Computed values

Calculations on Li2LuYTe4 (lithium lutetium yttrium telluride) (P2/m) with r2SCAN+rVV10 yield a cell volume per atom of 28 A^3/atom. Calculations on the (110) surface of Sr2HfTaO6 (P21/c) with r²SCAN yield a surface formation energy of 1.2 J/m². Calculations on Sr3SnO (strontium tin oxide) (P63/mmc) with r²SCAN yield a mass per unit volume of 4.72 g/cc, an energy relative to competing phases of 33 meV per atom and a cohesive energy per atom of 3.95 eV per atom. Experimentally, Sr3SnO (perovskite type, Pm-3m) has a density of 4.78 g/cm³. With LDA, we obtain for Ag8ReSb7Te16 (R-3m) a formation enthalpy of 0.0 eV per atom. Calculations on Lu2MgHfTe6 (P-31m) with HSE yield a computed E_g (direct) of 1.88 eV and a computed fundamental gap including spin–orbit effects of 0.84 eV. Calculations on intermetallic LaFe3 (Cmcm) with r²SCAN yield a magnetic moment per atom of 0.0 μ_B/atom. With r2SCAN+rVV10, we obtain for CuGa2AsTe2 (I-4m2) a formation enthalpy of -0.3 eV per atom. Calculations on Cd2SCl2 (P-3m1) with r2SCAN+rVV10 yield a mass per unit volume of 4.78 g/cc, an energy relative to competing phases of 18 meV per atom and a cohesive energy per atom of 2.83 eV per atom. With r²SCAN, we obtain for NaZr2N3 (sodium zirconium nitride) (Immm) a formation enthalpy of -1.6 eV per atom. With r²SCAN, we obtain for ZrCoAs (Pnma) (remark: the magnetic order is undecided) a magnetic moment per atom of 0.0 μ_B/atom. Calculations on Ag2S3 (silver sulfide) (C2/c) with HSE yield a computed E_g (direct) of 1.88 eV and a computed fundamental gap including spin–orbit effects of 1.46 eV. Calculations on Rb2PbW3O12 (rubidium lead tungsten oxide) (R32) with r²SCAN yield a formation enthalpy of -2.1 eV per atom. With r²SCAN, we obtain for K3Cu2Au11 (Immm) a mass per unit volume of 11.96 g/cc, an energy relative to competing phases of 12 meV per atom, a cohesive energy per atom of 3.23 eV per atom and a N(E_F) of 0.23 per eV per atom. Calculations on RuTeSe (P213) (elements: metals) with r2SCAN+rVV10 yield a formation energy of the most stable exchange antisite pair of 5.16 eV. Calculations on GaSn2Sb (gallium tin antimonide) (I-42d) (face: (0 0 1)) with r2SCAN+rVV10, with faces that a learned potential relaxed and DFT didn't yield a formation energy of a 5 nm nanoparticle from MLIP-relaxed slabs (no DFT relaxation) of 0.152 eV per atom. With r²SCAN, we obtain for Mn3Si (P42/n) an energy relative to competing phases of 80 meV per atom and a N(E_F) of 0.51 per eV per atom.